First-principles data

- thermal atomic layer deposition of NiSi2 from Ni(PF3)4 followed by SiH2I2 on the Si-terminated NiSi2(111) surface, doses: 10 Pa for 2 s then 100 Pa for 10 s, with 5 s purges: a mean-field microkinetic model on RPBE//rev-vdW-DF2 (worse than guessing on published processes) (remark: this model missed its lab check; no growth of NiSi2; that may be false, as this functional puts deposition too far uphill) net growth per cycle of nickel at a deposition temperature of 100 °C 0.00 atoms/nm², net growth per cycle of silicon at a deposition temperature of 100 °C 0.00 atoms/nm², net growth per cycle of nickel at a deposition temperature of 200 °C 0.00 atoms/nm², net growth per cycle of silicon at a deposition temperature of 200 °C 0.00 atoms/nm², net growth per cycle of nickel at a deposition temperature of 300 °C 0.00 atoms/nm², net growth per cycle of silicon at a deposition temperature of 300 °C 0.00 atoms/nm²
- thermal ALD of Ni2Si on Ni-terminated δ-Ni2Si(100) (axes b < a < c) from Ni(CH2CHCH2)Cp, then SiH3Cl, doses: 10 Pa for 2 s then 100 Pa for 10 s, with 5 s purges: a mean-field microkinetic model on rev-vdW-DF2 (worse than guessing on published processes) (remark: this model missed its lab check; growth from the precursor alone may be false; the precursor already loosens a ligand as it lands; the model has no sink for the precursor's carbon, so any that stays limits growth; saturation is unsure, as dense layers rebuild the surface; no growth of Ni2Si, with solid SiC favoured; that may be false, as this functional puts deposition too far uphill) net growth per cycle of nickel at a deposition temperature of 300 °C 0.00 atoms/nm², net growth per cycle of silicon at a deposition temperature of 300 °C 0.00 atoms/nm², net growth per cycle of nickel at a deposition temperature of 400 °C 0.00 atoms/nm², net growth per cycle of silicon at a deposition temperature of 400 °C 0.00 atoms/nm²
- NiSi film grown by thermal ALD from sequential Ni(CO)4 and SiH3CH3 exposures, in that order, on Ni/Si-terminated NiSi(111), doses: 10 Pa for 2 s then 100 Pa for 10 s, with 5 s purges: a mean-field microkinetic model on r2SCAN+rVV10//rev-vdW-DF2 (worse than guessing on published processes) (remark: this model missed its lab check; growth from the precursor alone may be false; the model has no sink for the precursor's carbon, so any that stays limits growth; saturation is unsure, as dense layers rebuild the surface; no growth of NiSi, with solid C favoured; that may be false, as this functional puts deposition too far uphill; not yet steady) net growth per cycle of nickel at a deposition temperature of 200 °C 0.016 atoms/nm², net growth per cycle of silicon at a deposition temperature of 200 °C 0.0051 atoms/nm², net growth per cycle of nickel at a deposition temperature of 300 °C 0.00 atoms/nm², net growth per cycle of silicon at a deposition temperature of 300 °C 0.012 atoms/nm²